| Crystal | Case | Functional | Remark | Result |
|---|---|---|---|---|
| biaxially strained H-covered Si(001)-(2×1), ε = +3.0% | reaction Si2H6(g) + H* → SiH3* + SiH4(g) (exchange with a surface group; the molecule's Si atom gives one of its own H atoms to the leaving group, and takes the surface's) at a surface Si atom, 2.51 nm² cell | transition-state theory on rev-vdW-DF2//r²SCAN+rVV10 | not checked against measurements | log10 of the rate of crossing the barrier in s⁻¹ (from the gas at 1 Torr, per free site, 400 °C) -8.1; log10 of the rate of crossing the barrier in s⁻¹ (from the gas at 1 Torr, per free site, 600 °C) -5.5; log10 of the rate of crossing the barrier in s⁻¹ (from the gas at 1 Torr, per free site, 800 °C) -3.9; log10 of the rate of crossing the barrier in s⁻¹ (from the gas at 1 Torr, per free site, 1000 °C) -2.7; log10 of the rate constant of crossing the barrier in s⁻¹ (from the adsorbed state, 400 °C) -0.1; log10 of the rate constant of crossing the barrier in s⁻¹ (from the adsorbed state, 600 °C) 2.9 |
| H-passivated GaN(0001) | reaction AlCl3(g) + H* → AlCl2* + HCl(g) (exchange with a surface group; the molecule's Cl atom bonds to the surface group's H atom, and the rest of the molecule stays on the surface) at a surface Ga atom, H on three top atoms in four, 1.05 nm² cell | transition-state theory on r²SCAN+rVV10 | not checked against measurements; the products lie above the transition state | log10 of the rate of crossing the barrier in s⁻¹ (from the gas at 1 Torr, per free site, 700 °C) 4.1; log10 of the rate of crossing the barrier in s⁻¹ (from the gas at 1 Torr, per free site, 900 °C) 3.7; log10 of the rate of crossing the barrier in s⁻¹ (from the gas at 1 Torr, per free site, 1100 °C) 3.3; log10 of the rate constant of crossing the barrier in s⁻¹ (from an intermediate, 700 °C) 6.2; log10 of the rate constant of crossing the barrier in s⁻¹ (from an intermediate, 900 °C) 7.4; log10 of the rate constant of crossing the barrier in s⁻¹ (from an intermediate, 1100 °C) 8.2 |
| Ge(111):H (1 H per top Ge) | etch step (*Ge)3GeF + H2O(g) → (*Ge)2GeF(OH) + *GeH (H2O breaking the Ge-Ge back bond), 1.25 nm² cell | transition-state theory on rev-vdW-DF2//r²SCAN+rVV10 | r2SCAN+rVV10 missed its lab check on barriers | log10 of the rate of crossing the barrier in s⁻¹ (from the gas at 1 Torr, per free site, 25 °C) -23.7; log10 of the rate of crossing the barrier in s⁻¹ (from the gas at 1 Torr, per free site, 250 °C) -12.6; log10 of the rate of crossing the barrier in s⁻¹ (from the gas at 1 Torr, per free site, 600 °C) -6.5; log10 of the rate constant of crossing the barrier in s⁻¹ (from the adsorbed state, 25 °C) -18.7; log10 of the rate constant of crossing the barrier in s⁻¹ (from the adsorbed state, 250 °C) -6.1 |
| H-terminated Si$_{0.5}$Ge$_{0.5}$(001)-(2×1) apart from the reaction site, pseudomorphically strained to Si (−2.0%) | reaction SiH2Cl2(g) → SiH2Cl* + Cl* (dissociative adsorption) at the two atoms of one dimer (bare Ge and bare Ge), 2.36 nm² cell | transition-state theory on r²SCAN+rVV10 | this method missed its lab check on barriers; one random arrangement of the alloy | log10 of the rate of crossing the barrier in s⁻¹ (from the gas at 1 Torr, per free site, 400 °C) 1.1; log10 of the rate of crossing the barrier in s⁻¹ (from the gas at 1 Torr, per free site, 600 °C) 1.2; log10 of the rate of crossing the barrier in s⁻¹ (from the gas at 1 Torr, per free site, 800 °C) 1.3; log10 of the rate of crossing the barrier in s⁻¹ (from the gas at 1 Torr, per free site, 1000 °C) 1.5; log10 of the rate constant of crossing the barrier in s⁻¹ (from the adsorbed state, 400 °C) 9.0; log10 of the rate constant of crossing the barrier in s⁻¹ (from the adsorbed state, 600 °C) 9.7 |